Simulation summary

r2SCAN+U run on TiMnLiF6 (#150) finished: quadrupole coupling size (Ti) = 50.2 MHz, highest NQR line (Ti) = 10.7 MHz
r2SCAN+rVV10 run on Ba2MgP2 (Ibam) finished: quadrupole coupling size (Mg) = 2.11 MHz, highest NQR line (Mg) = 0.558 MHz, field gradient Vzz (P) = 0.95 ×10²¹ V/m², field gradient's asymmetry (P) = 0.99
r2SCAN run on RuCoZr2 (#123) finished: quadrupole coupling size (Co) = 6.43 MHz, highest NQR line (Co) = 1.38 MHz, field gradient Vzz (Ru) = 0.82 ×10²¹ V/m², field gradient's asymmetry (Ru) = 0.00, quadrupole coupling size (Ru) = 9.12 MHz, highest NQR line (Ru) = 2.74 MHz
r2SCAN+rVV10 run on CsLiAg2Cl4 (I-42m) finished: quadrupole coupling size (Li) = 0.015 MHz, highest NQR line (Li) = 0.007 MHz, field gradient Vzz (Ag) = 11.8 ×10²¹ V/m², field gradient's asymmetry (Ag) = 0.00, field gradient Vzz (Cl) = 8.80 ×10²¹ V/m², field gradient's asymmetry (Cl) = 0.54